Simulation summary

r2SCAN0 run on pyrophanite (manganese metatitanate) (R-3) finished: enthalpy of formation = -2.98 eV/atom [observed: formation enthalpy = -1358.6 kJ/mol, or -2.8162 eV/atom (pyrophanite, 298.15 K)]
PBE0 run on BaS4O13 (C2/c) finished: enthalpy of formation = -1.55 eV/atom
r2SCAN+rVV10 run on Rb2Sr(SeO3)2 (R-3m) finished: enthalpy of formation = -1.83 eV/atom
r2SCAN run on BaIn6Sn (P4/mmm) finished: crystallographic density D_x = 6.48 g/cm3, energy relative to the most stable decomposition products = 28 meV atom⁻¹, cohesive energy = 2.76 eV/atom, D(E_F) = 0.39 per eV per atom
HSE06 run on Si2ON2 (Cmc21) finished: calculated band gap E_g = 6.60 eV
r2SCAN run on BaGeTeO6 (P-6c2) finished: high-frequency dielectric constant = 3.26, frequency of the lowest Γ-point optical mode = 55 cm⁻¹, highest phonon frequency at Γ with the non-analytical term correction = 734 cm⁻¹
RPBE run on (0001) Ta2ZnC surface (P6_3/mmc), slab: large finished: RPBE-calculated hydrogen adsorption energy ΔE_H* = -1.08 eV, RPBE-calculated nitrogen adsorption energy ΔE_N* = -2.12 eV, hydrogen adsorption energy minus nitrogen adsorption energy calculated with the RPBE functional = 1.037 eV
PBEsol run on Ni2B (I4/mcm) finished: magnetization M = 0.00 Bohr magnetons per atom